| Formula | Case | Functional | Nearest-neighbour H_ads–Ru_surf distance [angstrom] |
|---|---|---|---|
| atomic H on Cl-precovered Ru(0001) (7.9 Cl/nm²) | cell cross-section 1.02 nm^2 | rev-vdW-DF2 | 1.83 |